Simulation summary

* tetragonal intermetallic Ni₂CuGa (space group I4̄m2): DFT (PBEsol) elastic constant C13 167.9 GPa, elastic constant C33 231.4 GPa, elastic constant C44 95.59 GPa, Drude plasma energy (mean over directions) 5.601 eV, Drude plasma energy (in the basal plane) 4.979 eV, Drude plasma energy (along c) 6.671 eV
* tetragonal Ga₂AlBAs₄ (space group P4̄2m): DFT (LDA) elastic constant C13 61.28 GPa, elastic constant C33 130.2 GPa, elastic constant C44 67.10 GPa, Poisson's ratio (Hill average) 0.244, Vickers hardness (empirical estimate) 8.090 GPa, longitudinal speed of sound in a polycrystal 5.602 km/s
* BaCa2Bi2 (space group P-3m1): DFT (r2SCAN) elastic constant C13 19.09 GPa, elastic constant C33 40.16 GPa, elastic constant C44 23.01 GPa, Poisson's ratio (Hill average) 0.254, longitudinal speed of sound in a polycrystal 3.175 km/s, transverse speed of sound in a polycrystal 1.823 km/s
* trigonal rubidium lithium cadmium oxide (RbLiCdO₂) (space group P3m1): DFT (PBEsol) elastic constant C13 46.11 GPa, elastic constant C33 120.5 GPa, elastic constant C44 32.69 GPa, Poisson's ratio (Hill average) 0.290, longitudinal speed of sound in a polycrystal 4.462 km/s, transverse speed of sound in a polycrystal 2.427 km/s
* rhombohedral intermetallic ZnSnBi₂ (space group R3m): DFT (LDA) elastic constant C13 24.49 GPa, elastic constant C33 66.39 GPa, elastic constant C44 13.83 GPa, Poisson's ratio (Hill average) 0.327, longitudinal speed of sound in a polycrystal 2.901 km/s, transverse speed of sound in a polycrystal 1.471 km/s
* rhombohedral CaAgSCl (space group R3̄m): rVV10 elastic constant C13 25.03 GPa, elastic constant C33 36.11 GPa, elastic constant C44 18.51 GPa, Poisson's ratio (Hill average) 0.293, longitudinal speed of sound in a polycrystal 3.935 km/s, transverse speed of sound in a polycrystal 2.130 km/s
* tetragonal ordered Sr₀.₇₅Ba₀.₂₅S (space group P4/mmm): DFT (PBEsol) elastic constant C13 18.28 GPa, elastic constant C33 116.8 GPa, elastic constant C44 23.31 GPa, Poisson's ratio (Hill average) 0.244, longitudinal speed of sound in a polycrystal 4.878 km/s, transverse speed of sound in a polycrystal 2.838 km/s
* tetragonal rubidium lithium vanadium oxide (RbLi₂VO₄) (space group I4̄2m): DFT (PBEsol) elastic constant C13 29.57 GPa, elastic constant C33 81.12 GPa, elastic constant C44 18.26 GPa, Poisson's ratio (Hill average) 0.314, longitudinal speed of sound in a polycrystal 5.033 km/s, transverse speed of sound in a polycrystal 2.619 km/s
* La2IrAg (space group P4/mmm): hybrid DFT (HSE06) elastic constant C13 62.76 GPa, elastic constant C33 118.1 GPa, elastic constant C44 23.75 GPa, Poisson's ratio (Hill average) 0.352, longitudinal speed of sound in a polycrystal 3.447 km/s, transverse speed of sound in a polycrystal 1.647 km/s
* TaPdZn2 (space group P4/mmm): hybrid DFT (HSE06) elastic constant C13 142.8 GPa, elastic constant C33 155.4 GPa, elastic constant C44 108.1 GPa, Poisson's ratio (Hill average) 0.341, longitudinal speed of sound in a polycrystal 4.442 km/s, transverse speed of sound in a polycrystal 2.184 km/s
* tetragonal intermetallic Lu₂PtAg (space group P4/mmm): DFT (PBEsol) elastic constant C13 87.24 GPa, elastic constant C33 131.7 GPa, elastic constant C44 47.09 GPa, Drude plasma energy (mean over directions) 6.049 eV, Drude plasma energy (in the basal plane) 6.079 eV, Drude plasma energy (along c) 5.990 eV
* HfSn2C3 (space group P3m1): DFT (PBEsol) elastic constant C13 77.31 GPa, elastic constant C33 263.1 GPa, elastic constant C44 45.61 GPa, Poisson's ratio (Hill average) 0.303, longitudinal speed of sound in a polycrystal 5.379 km/s, transverse speed of sound in a polycrystal 2.860 km/s
* LaEu3Fe4C4 (space group I4mm): DFT (PBEsol) elastic constant C13 27.54 GPa, elastic constant C33 63.78 GPa, elastic constant C44 14.53 GPa, largest spin moment on one atom 6.792 μB, Poisson's ratio (Hill average) 0.246, longitudinal speed of sound in a polycrystal 3.825 km/s
* tetragonal calcium silicon nitride (space group I4̄2d): DFT (PBEsol) elastic constant C13 109.4 GPa, elastic constant C33 133.4 GPa, elastic constant C44 110.4 GPa, Poisson's ratio (Hill average) 0.270, longitudinal speed of sound in a polycrystal 8.561 km/s, transverse speed of sound in a polycrystal 4.809 km/s
* rhombohedral ordered In₀.₄Al₀.₆P (space group R3m): DFT (PBEsol) elastic constant C13 43.49 GPa, elastic constant C33 149.0 GPa, elastic constant C44 34.39 GPa, Poisson's ratio (Hill average) 0.284, Vickers hardness (empirical estimate) 5.929 GPa, longitudinal speed of sound in a polycrystal 6.135 km/s
* trigonal barium zinc bismuth hydride (BaZnBiH) (space group P3m1): DFT (PBEsol) elastic constant C13 22.55 GPa, elastic constant C33 52.53 GPa, elastic constant C44 32.31 GPa, Poisson's ratio (Hill average) 0.214, longitudinal speed of sound in a polycrystal 3.339 km/s, transverse speed of sound in a polycrystal 2.013 km/s
* Mo2RhNi (space group P4/mmm): DFT (r2SCAN) elastic constant C13 209.9 GPa, elastic constant C33 396.4 GPa, elastic constant C44 162.5 GPa, Poisson's ratio (Hill average) 0.307, longitudinal speed of sound in a polycrystal 6.376 km/s, transverse speed of sound in a polycrystal 3.363 km/s
* rhombohedral HfZrGeP (space group R3m): DFT (PBEsol) elastic constant C13 123.2 GPa, elastic constant C33 187.8 GPa, elastic constant C44 105.9 GPa, Drude plasma energy (mean over directions) 3.846 eV, Drude plasma energy (in the basal plane) 3.508 eV, Drude plasma energy (along c) 4.445 eV
* hexagonal TaTiCN (space group P6̄m2): DFT (PBEsol) elastic constant C13 98.92 GPa, elastic constant C33 755.2 GPa, elastic constant C44 48.39 GPa, largest spin moment on one atom 0.256 μB, Poisson's ratio (Hill average) 0.314, longitudinal speed of sound in a polycrystal 6.623 km/s
* hexagonal intermetallic BaCuBi (space group P6̄m2): DFT (LDA) elastic constant C13 22.71 GPa, elastic constant C33 75.54 GPa, elastic constant C44 25.98 GPa, Poisson's ratio (Hill average) 0.261, longitudinal speed of sound in a polycrystal 3.320 km/s, transverse speed of sound in a polycrystal 1.889 km/s
* tetragonal zirconium gallium silicide (ZrGaSi₂) (space group I4/mmm): DFT (PBEsol) elastic constant C13 85.44 GPa, elastic constant C33 201.8 GPa, elastic constant C44 30.70 GPa, Poisson's ratio (Hill average) 0.379
* trigonal SrRhO₆I (space group P312): DFT (PBEsol) elastic constant C13 57.96 GPa, elastic constant C33 110.3 GPa, elastic constant C44 42.17 GPa, Poisson's ratio (Hill average) 0.304, longitudinal speed of sound in a polycrystal 5.466 km/s, transverse speed of sound in a polycrystal 2.898 km/s
* BaSn2N2 (space group R-3m): vdW-DF2 (remark: doubtful: it relaxed to a cell whose proportions differ from the given one's by over 8%) elastic constant C13 16.44 GPa, elastic constant C33 25.10 GPa, elastic constant C44 12.61 GPa, Poisson's ratio (Hill average) 0.299
* trigonal intermetallic NiIr₂ (space group P3̄m1): DFT (r2SCAN) elastic constant C13 174.2 GPa, elastic constant C33 582.3 GPa, elastic constant C44 157.8 GPa, Poisson's ratio (Hill average) 0.268, longitudinal speed of sound in a polycrystal 5.500 km/s, transverse speed of sound in a polycrystal 3.096 km/s
* KLiMgTe2 (space group P3m1): vdW-DF3-opt2 elastic constant C13 13.17 GPa, elastic constant C33 38.33 GPa, elastic constant C44 15.74 GPa, Poisson's ratio (Hill average) 0.249, longitudinal speed of sound in a polycrystal 3.533 km/s, transverse speed of sound in a polycrystal 2.041 km/s
* tetragonal ordered Mg₀.₂Cd₀.₈Te (space group I4̄m2): DFT (PBEsol) elastic constant C13 34.83 GPa, elastic constant C33 50.28 GPa, elastic constant C44 18.67 GPa, Poisson's ratio (Hill average) 0.350, longitudinal speed of sound in a polycrystal 3.281 km/s, transverse speed of sound in a polycrystal 1.576 km/s
* trigonal BAl₃P₃As (space group P3m1): DFT (PBEsol) elastic constant C13 47.63 GPa, elastic constant C33 220.4 GPa, elastic constant C44 36.77 GPa, Poisson's ratio (Hill average) 0.280, Vickers hardness (empirical estimate) 6.999 GPa, longitudinal speed of sound in a polycrystal 7.267 km/s
* tetragonal intermetallic Ta₃In (space group P4/mmm): DFT (PBEsol) elastic constant C13 126.6 GPa, elastic constant C33 216.8 GPa, elastic constant C44 103.5 GPa, Drude plasma energy (mean over directions) 3.767 eV, Drude plasma energy (along c) 3.019 eV, resistivity times mean free path, ρλ (mean over directions) 17.09 10⁻¹⁶ Ω m²
* NbPdGa (space group P-6m2): DFT (PBEsol) elastic constant C13 118.0 GPa, elastic constant C33 258.3 GPa, elastic constant C44 59.34 GPa, Drude plasma energy (mean over directions) 3.051 eV, Drude plasma energy (in the basal plane) 2.574 eV, Drude plasma energy (along c) 3.832 eV
* Sr2PtAl (space group R3m): optB88-vdW elastic constant C13 16.38 GPa, elastic constant C33 31.62 GPa, elastic constant C44 6.43 GPa, Poisson's ratio (Hill average) 0.375, longitudinal speed of sound in a polycrystal 2.808 km/s, transverse speed of sound in a polycrystal 1.257 km/s
* hexagonal strontium lithium arsenide (SrLiAs) (space group P6̄m2): HISS+SOC elastic constant C13 8.29 GPa, elastic constant C33 97.23 GPa, elastic constant C44 19.33 GPa, Poisson's ratio (Hill average) 0.209, longitudinal speed of sound in a polycrystal 4.585 km/s, transverse speed of sound in a polycrystal 2.782 km/s
* tetragonal Ga₂AlNP₂ (space group I4̄m2): DFT (PBEsol) elastic constant C13 80.07 GPa, elastic constant C33 155.3 GPa, elastic constant C44 67.94 GPa, Poisson's ratio (Hill average) 0.275, Vickers hardness (empirical estimate) 8.498 GPa, longitudinal speed of sound in a polycrystal 6.762 km/s